Li₆AgU₂N₆ (P3̄1c, no. 163) / DFT (r2SCAN) / computed least direct gap 0.58 eV